DFT results

chlorotrifluoromethane (CClF3) (space group Cmc2_1, No. 36), at 4 GPa | HSE06+D3 (remark: without LO-TO splitting) | highest optical phonon frequency at Γ: 1212 cm-1
Zr2SiAsTe2 (space group P-4m2, No. 115), +2.25% biaxial strain in the (001) plane, other dimensions held | r2SCAN+D3(BJ) (remark: without LO-TO splitting) | highest optical phonon frequency at Γ: 339 cm-1
Cd3Be2S4Te (space group R3m, No. 160) | r²SCAN (remark: without LO-TO splitting) | highest optical phonon frequency at Γ: 620 cm-1
AgCuSn2 (space group P4/mmm, No. 123) | r²SCAN (remark: without LO-TO splitting) | highest optical phonon frequency at Γ: 117 cm-1